When nitrogen substituting for oxygen in amorphous InGaZnO₄ with a low density of 5.53 g/cm³ (at an O site originally bonded to Ga at 1.90 Å, In at 2.25 Å, In at 2.25 Å, In at 2.32 Å) is calculated with r2SCAN meta-GGA (remark: a learned potential made the glass; not checked against measurements, and a related check on crystals missed; a single hole may be bound too weakly; one site in one model), the transition level below conduction band (+1/0) is 0.74 eV, the transition level below conduction band (0/-1) is 0.54 eV, the transition level above valence band (+1/0) is 0.62 eV and the transition level above valence band (0/-1) is 0.82 eV.